Computed values

gas-phase reaction ZnEtCl → ZnEt + Cl by CCSD(T)//PBE0-D3(BJ) -> bond dissociation energy at 298 K (as an enthalpy) 456.5 kJ mol⁻¹
gas-phase reaction Hf(NMe2)3(OSiH3) → Hf(NMe2)3 + OSiH3 by r2SCAN-D4//PBE0-D3(BJ) (remark: not checked against measurements) -> bond dissociation energy at 298 K (as an enthalpy) 564.5 kJ mol⁻¹
gas-phase reaction Pt(CO)3(NMe3) → Pt(CO)3 + NMe3 by PBE0-D3(BJ) (remark: not checked against measurements) -> bond dissociation energy at 298 K (as an enthalpy) 29.8 kJ mol⁻¹, entropy change of the reaction at 298 K and 1 bar 152 J/(mol K)
the gas-phase reaction BaCp2 → BaCp + Cp by CCSD(T)//PBE0-D3(BJ) (remark: not checked against measurements) -> bond dissociation energy at 298 K (as an enthalpy) 371.0 kJ mol⁻¹
gas-phase reaction CH2I2 → CH2I + I by ωB97M-V//PBE0-D3(BJ) -> bond dissociation energy at 298 K (as an enthalpy) 202.4 kJ mol⁻¹, Gibbs free energy change of the reaction at 298 K and 1 bar 161 kJ mol⁻¹, Gibbs free energy change of the reaction at 500 K and 1 bar 133 kJ mol⁻¹, Gibbs free energy change of the reaction at 700 K and 1 bar 104 kJ mol⁻¹
gas-phase reaction Al(SH)3 → Al(SH)2 + SH by ωB97M-V//PBE0-D3(BJ) (remark: not checked against measurements) -> bond dissociation energy at 298 K (as an enthalpy) 393.4 kJ mol⁻¹, Gibbs free energy change of the reaction at 298 K and 1 bar 348 kJ mol⁻¹, Gibbs free energy change of the reaction at 500 K and 1 bar 317 kJ mol⁻¹, Gibbs free energy change of the reaction at 700 K and 1 bar 286 kJ mol⁻¹
gas-phase reaction BCl2(dmae) → BCl2 + dmae, dmae: 2-dimethylaminoethoxo by CCSD(T)//PBE0-D3(BJ) (remark: not checked against measurements) -> bond dissociation energy at 298 K (as an enthalpy) 633.9 kJ mol⁻¹
gas-phase reaction CoCl2(OMe2) → CoCl2 + Me2O by ωB97M(2)//PBE0-D3(BJ) (remark: this method missed its lab check) -> bond dissociation energy at 298 K (as an enthalpy) 79.0 kJ mol⁻¹
gas-phase reaction GaCl2(O2CH) → GaCl2 + O2CH by ωB97M(2)//PBE0-D3(BJ) (remark: not checked against measurements) -> bond dissociation energy at 298 K (as an enthalpy) 450.6 kJ mol⁻¹
gas-phase reaction ScCl3(NHMe2) → ScCl3 + HNMe2 by PBE0-D3(BJ) (remark: not checked against measurements) -> bond dissociation energy at 298 K (as an enthalpy) 171.8 kJ mol⁻¹, entropy change of the reaction at 298 K and 1 bar 159 J/(mol K)
gas-phase reaction Ru(C6H6)(chd) → Ru(C6H6) + chd, chd: 1,3-cyclohexadiene by ωB97M(2)//PBE0-D3(BJ) (remark: not checked against measurements; far from the other functionals) -> bond dissociation energy at 298 K (as an enthalpy) 397.0 kJ mol⁻¹
the gas-phase reaction Zr(OH)(OMe)3 → Zr(OMe)3 + OH by CCSD(T)//PBE0-D3(BJ) (remark: not checked against measurements) -> bond dissociation energy at 298 K (as an enthalpy) 516.6 kJ mol⁻¹
gas-phase reaction NiMe2(cod) → NiMe(cod) + Me, cod: 1,5-cyclooctadiene by CCSD(T)//PBE0-D3(BJ) (remark: a large T1 diagnostic) -> bond dissociation energy at 298 K (as an enthalpy) 213.5 kJ mol⁻¹
the gas-phase reaction Ge(NMe2)4 → Ge(NMe2)3 + NMe2 by PBE0-D3(BJ) (remark: not checked against measurements) -> bond dissociation energy at 298 K (as an enthalpy) 283.3 kJ mol⁻¹, entropy change of the reaction at 298 K and 1 bar 213 J/(mol K)
the gas-phase reaction IrCp(CO)(py) → IrCp(CO) + pyridine, py: pyridine by ωB97M(2)//PBE0-D3(BJ) (remark: not checked against measurements; a ground state's spin is unsure) -> bond dissociation energy at 298 K (as an enthalpy) 196.0 kJ mol⁻¹
gas-phase reaction V(NiPr2)4 → V(NiPr2)3 + NiPr2 by r2SCAN-D4//PBE0-D3(BJ) (remark: not checked against measurements) -> bond dissociation energy at 298 K (as an enthalpy) 211.8 kJ mol⁻¹
gas-phase reaction SiMe3(acac) → SiMe3 + acac, acac: acetylacetonato by PBE0-D3(BJ) (remark: not checked against measurements) -> bond dissociation energy at 298 K (as an enthalpy) 389.4 kJ mol⁻¹, entropy change of the reaction at 298 K and 1 bar 191 J/(mol K)
the gas-phase reaction SiCl3I → SiCl3 + I by PBE0-D3(BJ) -> bond dissociation energy at 298 K (as an enthalpy) 292.5 kJ mol⁻¹, entropy change of the reaction at 298 K and 1 bar 138 J/(mol K)
gas-phase reaction AsH2Br → AsH2 + Br by r2SCAN-D4//PBE0-D3(BJ) -> bond dissociation energy at 298 K (as an enthalpy) 255.5 kJ mol⁻¹
gas-phase reaction InMe2Et → InMeEt + Me by PBE0-D3(BJ) (remark: not checked against measurements) -> bond dissociation energy at 298 K (as an enthalpy) 254.5 kJ mol⁻¹, entropy change of the reaction at 298 K and 1 bar 144 J/(mol K)
gas-phase reaction RuCpH(CO)2 → RuCpH(CO) + CO by PBE0-D3(BJ) (remark: this method missed its lab check) -> bond dissociation energy at 298 K (as an enthalpy) 257.6 kJ mol⁻¹, entropy change of the reaction at 298 K and 1 bar 164 J/(mol K)
gas-phase reaction YCl3(NCMe) → YCl3 + MeCN, NCMe: acetonitrile by ωB97M(2)//PBE0-D3(BJ) (remark: not checked against measurements) -> bond dissociation energy at 298 K (as an enthalpy) 129.4 kJ mol⁻¹
gas-phase reaction PtCl2(cod) → PtCl(cod) + Cl, cod: 1,5-cyclooctadiene by r2SCAN-D4//PBE0-D3(BJ) (remark: not checked against measurements) -> bond dissociation energy at 298 K (as an enthalpy) 361.7 kJ mol⁻¹
gas-phase reaction InCl2(OEt) → InCl(OEt) + Cl by ωB97M-V//PBE0-D3(BJ) (remark: not checked against measurements) -> bond dissociation energy at 298 K (as an enthalpy) 367.3 kJ mol⁻¹, Gibbs free energy change of the reaction at 298 K and 1 bar 327 kJ mol⁻¹, Gibbs free energy change of the reaction at 500 K and 1 bar 299 kJ mol⁻¹, Gibbs free energy change of the reaction at 700 K and 1 bar 270 kJ mol⁻¹
gas-phase reaction Ga(iPrCp)3 → Ga(iPrCp)2 + iPrCp by r2SCAN-D4//PBE0-D3(BJ) (remark: not checked against measurements; a species has a lower, rearranged form) -> bond dissociation energy at 298 K (as an enthalpy) 239.8 kJ mol⁻¹
gas-phase reaction Cu(acac)(CO) → Cu(acac) + CO, acac: acetylacetonato by PBE0-D3(BJ) (remark: this method missed its lab check) -> bond dissociation energy at 298 K (as an enthalpy) 160.2 kJ mol⁻¹, entropy change of the reaction at 298 K and 1 bar 147 J/(mol K)
the gas-phase reaction As(NH2)3 → As(NH2)2 + NH2 by ωB97M(2)//PBE0-D3(BJ) (remark: not checked against measurements) -> bond dissociation energy at 298 K (as an enthalpy) 303.5 kJ mol⁻¹
the gas-phase reaction TaEt → Ta + Et by ωB97M-V//PBE0-D3(BJ) (remark: spin-orbit coupling is treated only roughly) -> bond dissociation energy at 298 K (as an enthalpy) 185.3 kJ mol⁻¹, Gibbs free energy change of the reaction at 298 K and 1 bar 152 kJ mol⁻¹, Gibbs free energy change of the reaction at 500 K and 1 bar 129 kJ mol⁻¹, Gibbs free energy change of the reaction at 700 K and 1 bar 106 kJ mol⁻¹
gas-phase reaction Rh(EtCp)(cod) → Rh(EtCp) + cod, cod: 1,5-cyclooctadiene by ωB97M(2)//PBE0-D3(BJ) (remark: not checked against measurements) -> bond dissociation energy at 298 K (as an enthalpy) 405.5 kJ mol⁻¹
gas-phase reaction Sn(CH2SiMe3)Cl3 → SnCl3 + CH2SiMe3 by ωB97M(2)//PBE0-D3(BJ) -> bond dissociation energy at 298 K (as an enthalpy) 303.6 kJ mol⁻¹
the gas-phase reaction NH2Br → NH2 + Br by CCSD(T)//PBE0-D3(BJ) (remark: not checked against measurements) -> bond dissociation energy at 298 K (as an enthalpy) 208.7 kJ mol⁻¹
the gas-phase reaction BEtCl2 → BEtCl + Cl by ωB97M(2)//PBE0-D3(BJ) (remark: not checked against measurements) -> bond dissociation energy at 298 K (as an enthalpy) 511.6 kJ mol⁻¹